| Crystal | Symmetry | Case | Theory | Result |
|---|---|---|---|---|
| Al6NiCu3Co2 | No. 6 | uniaxial strain ∥ [001]: +4.5% | DFT (r2SCAN) | longest distance from Co to its first shell of neighbours 2.543 Å; mean transverse strain -0.916 % |
| CoTaTe2 | No. 14 | at 4.5 gigapascals | r2SCAN+D3(BJ) | longest distance from Co to its first shell of neighbours 2.847 Å; change in volume -8.226 % |
| Co3CuAl4 | P2/m | +3.6% uniaxial strain along [001] | DFT (r2SCAN) | longest distance from Co to its first shell of neighbours 2.946 Å; mean transverse strain -0.689 % |
| Fe2CoMn3 | P2/m | -0.5% biaxial strain in the (010) plane | DFT (PBEsol) | longest distance from Co to its first shell of neighbours 2.438 Å; strain normal to the (010) plane 0.249 % |
| Ni4PdCo3 | No. 12 | at 10 gigapascals | DFT (PBEsol) | longest distance from Co to its first shell of neighbours 2.586 Å; change in volume -3.926 % |
| CoMo5Ti2 | No. 47 | uniaxial strain ∥ [100]: +2% | DFT (PBEsol) | longest distance from Co to its first shell of neighbours 3.174 Å; mean transverse strain -0.593 % |
| Ni3Pt2Co3Fe8 | No. 38 | (100) biaxial strain, ε = +0.8% | DFT (PBEsol) | longest distance from Co to its first shell of neighbours 2.586 Å; strain normal to the (100) plane -0.663 % |
| Ti3Co2NiSi3 | Cm | +1.5% biaxial strain in the (001) plane | DFT (r2SCAN) | longest distance from Co to its first shell of neighbours 2.547 Å; strain normal to the (001) plane -2.006 % |
| Ti3Co2Si3 | Cmcm | - | DFT (r2SCAN) | longest distance from Co to its first shell of neighbours 2.334 Å |
| Ti3MoCo2Si3 | Amm2 | -1% biaxial strain in the (001) plane | DFT (r2SCAN) | longest distance from Co to its first shell of neighbours 2.406 Å; strain normal to the (001) plane 0.717 % |
| Co6Mn5Ge | No. 71 | uniaxial strain ∥ [001]: +2% | DFT (PBEsol) | longest distance from Co to its first shell of neighbours 2.482 Å; mean transverse strain -0.498 % |
| RhNiCo2W2 | No. 5 | (001) biaxial strain, ε = +1.6% | DFT (r2SCAN) | longest distance from Co to its first shell of neighbours 2.785 Å; strain normal to the (001) plane -1.126 % |